{"compound": "BiAlS3", "space_group": "P21/m", "method": "DFT (PBEsol)", "hole mass (harmonic mean over directions) [m_e]": 0.500}